DFT results

r2SCAN+rVV10 gives antipolar orthorhombic HfO$_{2}$ (Pbca) with 6.25 cat.% Gd, 6.25 cat.% Sc and charge-compensating oxygen vacancies (3.12% of O sites) (zero external stress, random alloy modelled by one Hf$_{28}$Gd$_{2}$Sc$_{2}$O$_{62}$ SQS) a mean q$_{B}$(Gd) of 2.22 e, a mean q$_{B}$(Hf) of 2.72 e, a mean q$_{B}$(Sc) of 2.13 e and a mean q$_{B}$(O) of -1.37 e.